TiBr4 adsorbed on Al-terminated γ-TiAl(110) precovered with 8.8 CH3 per nm², surface cell area 1.37 nm² by rev-vdW-DF2 (remark: the surface itself rearranges; the layer rearranges into a lower form than its reference; the search may have missed a lower arrangement of the layer; may include a further rebuilding of the surface; the layer is metastable) -> maximum Ti–Br bond distance in the adsorbate 2.40 Å